* AlZn2PdPt2Ti3 (Amm2), (010)-oriented surface, film 19.3 angstroms in thickness: DFT-PBEsol D(E) averaged from about 0.2 eV below to about 0.2 eV above E_F 0.767 states/eV per atom
* Nb2HfSi2, (100) thin film, ca. 10 Å thick, in the ordered crystal's own setting, outermost Nb sites occupied by Zr: vdW-DF-cx D(E) averaged from about 0.2 eV below to about 0.2 eV above E_F 0.703 states/eV per atom
* La4In3 (R-3), (10-10) surface, 8.4 Å film: DFT (LDA) D(E) averaged from about 0.2 eV below to about 0.2 eV above E_F 1.040 states/eV per atom
* TiPtSi2 (Pmn21), (100) surface, 4.0 Å film: DFT-r2SCAN D(E) averaged from about 0.2 eV below to about 0.2 eV above E_F 0.507 states/eV per atom
* AsTe2 (P-3m1), (10-10)-oriented surface, film 14.3 angstroms in thickness: HLE17 (remark: doubtful) D(E) averaged from about 0.2 eV below to about 0.2 eV above E_F 0.553 states/eV per atom
* Ti4Mo (P21/m): BEEF-vdW D(E) averaged from about 0.2 eV below to about 0.2 eV above E_F 1.382 states/eV per atom
* MoNiCu2 (P4mm), (110) surface, 9.1 Å film: HSE12s D(E) averaged from about 0.2 eV below to about 0.2 eV above E_F 0.522 states/eV per atom
* ZnMoZrHf (F-43m), (110)-oriented surface, film 7.0 angstroms in thickness: r²SCAN+SOC D(E) averaged from about 0.2 eV below to about 0.2 eV above E_F 1.036 states/eV per atom